We ran r2SCAN+rVV10 on triclinic SnIn₂S₅ (P1) and found that its V/N is 28.5 A^3/atom.
We ran r²SCAN on monoclinic CuMg₂Sr₂ (C2/c) and found that its density of electronic states at ε_F is 0.69 per eV per atom.